- orthorhombic Sn7Ti3O20 [Cmmm, #65]: HSE06 Young's modulus calculated with HSE06 278 GPa, modulus of rigidity (G) 108 GPa, volumetric elastic modulus 221 GPa, ΘD 611.6 K
- rhombohedral Mn2La3Sb3O14 [R-3m, #166]: HSE06 Young's modulus calculated with HSE06 216 GPa, modulus of rigidity (G) 84 GPa, volumetric elastic modulus 164.3 GPa, minimum shear modulus 78.8 GPa